DFT results

| formula | space group | functional | formation energy [eV/atom] |
|---|---|---|---|
| ZrTiCuIn | P4mm | r2SCAN meta-GGA | -0.20 |
| monoclinic Sr2LaInSe4 | P2/m | r²SCAN+rVV10 | -1.91 |
| tetragonal Tl2WBr6 | I4/m | r²SCAN+U+rVV10 | -0.80 |
| monoclinic Sr2Ge3O8 | P21/c | r2SCAN meta-GGA | -2.33 |